First-principles data

formula	symmetry	case	theory	remark	isotropic ¹⁷⁵Lu hyperfine coupling a [MHz]	anisotropic ¹⁷⁵Lu hyperfine constant b (A∥ = a + 2b) [MHz]
monoclinic HfO2	P21/c	Lu on Hf's site next to Ti on Hf's site, charge 0, spin 1/2, about C1 symmetry, nucleus: Lu with 7 O at 2.14 to 2.33 Å, part of the defect, 3.91 Å from the atom with the most spin	r²SCAN on HSE06 geometries	the isotropic part lacks core polarization	-3.12	0.05